First-principles data

According to r2SCAN+rVV10, LiCaBr3 [P21/m] has an effective mass of electrons along the crystallographic b axis of 0.49 m₀, a me* at 7° from [10−1] of 1.1 m₀ and an electron mass in a direction 26° away from the perpendicular to the b–c plane of 2.8 m₀.
According to r2SCAN+rVV10, GeI2N2 [C2/m, monoclinic] has an effective mass of electrons along the crystallographic b axis of 0.26 m₀, an electron effective mass along a of 0.27 m₀ and a conduction-band effective mass normal to the (001) plane of 34 m₀.
At the r2SCAN+rVV10 level, C17H13N3O2S [P-1] shows an electron effective mass along a of 1.8 m₀ and an electron effective mass at 3° from the normal to the ac plane of 38 m₀.
According to r²SCAN, Ba4HfO12Ti3 [I4mm, tetragonal] has an in-plane (ab) electron effective mass of 0.52 m₀ and a me* along c of 8.5 m₀.